DFT results

r²SCAN predicts that K₆O (P6₃/m) has a V/N of 56.6 Å³ per atom. r²SCAN predicts that PdBe₄ (I4/m) has a V/N of 9.4 Å³ per atom.